Computed values

One impact of a neutral 15 eV He atom on clean W(100) surface (incident along the normal, on a line that passes 1.86 Å from W at the top and 1.99 Å from W at the top, slab at 0 K) was studied in r²SCAN molecular dynamics (remark: one trajectory, not a mean), where its E_kin of the remaining atoms at the final time step (125 fs) equals 1.94 eV, its end-of-run PE gain (after 125 fs) equals 1.43 eV and its energy dissipated by the damping representing the surrounding solid by the end of the 125 fs run equals 0.23 eV.
Within rev-vdW-DF2//r²SCAN+rVV10, the reaction N-H* + Hf(OMe)4 → N-Hf(OMe)3* + MeOH (first ligand exchange) on β-Si3N4 (0001) surface with NH2 and NH densities of 6.0 and 6.0 nm⁻², respectively (1.50 nm² cell) (remark: r2SCAN+rVV10 missed its lab check on barriers) is found to have an Ea from the adsorbed state of 0.76 eV, a TS energy vs. separated reactants of -0.25 eV, a reverse barrier from the adsorbed products of 0.30 eV and a maximum uphill energy along the full pathway through desorption, from any state to any later one of 1.20 eV.
Within r²SCAN+rVV10, the band of the bend of OH bonded to three Al (the lower in wavenumber of 2 such; one mode per cell) on a-Al2O3 (7.2 OH/nm²) (1.1 nm² cell) (remark: not checked against measurements; one small patch, and a learned potential made the glass) is found to have an IIR per cell (E ⊥ surface) of 26 km/mol.
ZrO2 (polar orthorhombic, Pca2_1) co-doped with Gd on 6.25% and Sc on 6.25% of cation sites, with charge-compensating vacancies on 3.12% of the O sublattice (stress-free, one quasi-random Zr28Gd2Sc2O62 cell, single domain, axis 1 the long one and 3 along the polarization as counted from fluorite) was studied in HSE06 (remark: not checked against measurements; a more distorted form of the stress-free polar phase is lower), where its second-order elastic constant C44 equals 73 GPa, its second-order elastic constant C55 equals 62 GPa and its second-order elastic constant C66 equals 94 GPa.
the noncentrosymmetric orthorhombic Pca2₁ polymorph of ZrO2 ((111) film at +3% biaxial strain) was studied in LDA (remark: not checked against measurements), where its unit-cell parameter a equals 5.281 Å, its b-axis lattice parameter equals 5.079 Å and its unit-cell edge c equals 5.077 Å.
hexagonal WC (P-6m2) ((11-20) top surface, current along [0001], single crystal with fully diffuse surfaces) was studied in r²SCAN + a Boltzmann size-effect model (remark: not checked against measurements; its bulk resistivity comes from a calculation that missed its lab check), where its thin-film resistivity at 295 K and 5 nm thickness equals 32.5 uOhm cm, its thin-film resistivity at 295 K and 10 nm thickness equals 23.6 uOhm cm and its thin-film resistivity at 295 K and 20 nm thickness equals 18.4 uOhm cm.
A surface Ge atom (bonded to H, Si and Ge, and to O of the adsorbate; level with the adsorbate-free surface's top heavy atom) beside reacted O3 (split into O (on Si) and O2 (on Ge and Si)) on Si0.5Ge0.5(100)-(2×1), with one H on each dimer atom (coverage 0.82 per nm²) was studied in PBEsol ΔSCF on r²SCAN+rVV10 geometries (remark: one random arrangement of the alloy; a 3p hole stands in for the 3d one; other products may be lower), where its Ge 3d5/2 core ionization energy (relative to the vacuum level of the surface with no adsorbate, calibrated using one experimental peak) equals 34.45 eV and its binding energy offset of the germanium 3d5/2 photoemission peak from the substrate's own peak equals 0.77 eV.
A Ga atom (bonded to 4 O; to 5 O without the defect; 3.84 Å from the defect) at an O vacancy (charge +2; the missing O was bonded to 2 In, 1 Ga and 1 Zn; nearest metals Ga at 2.1 Å, In at 2.3 Å, Zn at 2.5 Å, In at 2.7 Å and Ga at 3.6 Å) in amorphous In-Ga-Zn oxide (In:Ga:Zn = 1:3:2) was studied in HSE06 on r²SCAN geometries (remark: such values missed their lab check; a learned potential made the glass; includes a lasting rearrangement of the glass), where its ⁷¹Ga quadrupole coupling constant (C_Q) equals 19.9 MHz.
the aqueous oxidation of the Ge-Ge bond of GeH2(GeH3)-GeH3 (a cluster model of germanium) by H2O2 (3 further explicit waters, etchant at 1 mol/L, one-step oxidation) was studied in ωB97M-V/SMD//B3LYP-D4 (remark: this method missed its lab check), where its ΔGRC relative to isolated reactants (T = 25 °C) equals 27.9 kJ mol⁻¹ and its ΔG of the product complex vs. separated reactants (25 °C) equals -324.9 kJ mol⁻¹.
Within ωB97M-V//ωB97X-D3(BJ), the gas-phase dissociative electron attachment e⁻ + GeMe2F2 → GeMe2F + F⁻ (remark: not checked against measurements) is found to have a thermochemical onset at 0 K of 2.37 eV.
the β polymorph of Ga2O3 (C2/m) with 6.3×10²⁰ chlorine atoms per cm³ in place of 1.11% of its oxygen atoms (periodic array of neutral dopants, site beside 3 Ga (1 of them tetrahedral), at the undoped r2SCAN lattice, no spin-orbit coupling) was studied in TASK on r²SCAN geometries (remark: the same calculation in HSE06 missed its lab check), where its optical bandgap increase with EF raised rigidly in the undoped host bands to give the same electron count equals 0.781 eV, its m*e,opt of the undoped host in the RBA at matched carrier density equals 0.406 m0 and its bare plasma frequency ωp of the pristine host under rigid-band n-type doping to the same carrier density equals 1.47 eV.
gaseous IrF(CO)3 (name: tricarbonylfluoroiridium) was studied in binary-encounter-Bethe (BEB) theory on Hartree-Fock orbitals with an ωB97M-V threshold (remark: not checked against measurements; Hartree-Fock's electronic state may differ from DFT's), where its Maxwellian electron-impact ionization rate coefficient at Te = 2 eV equals 2.5e-16 m³/s, its Maxwellian electron-impact ionization rate coefficient at Te = 3 eV equals 1.9e-15 m³/s, its Maxwellian electron-impact ionization rate coefficient at Te = 5 eV equals 1.3e-14 m³/s and its Maxwellian electron-impact ionization rate coefficient at Te = 10 eV equals 7.4e-14 m³/s.